Computed values

crystal	symmetry	theory	remark	energy of mixing from VSn and TaSn in the P6/mmm structure [meV/atom]
orthorhombic TaVSn₂	Imm2, #44	WC	doubtful: it includes the strain energy of another functional's geometry	19.12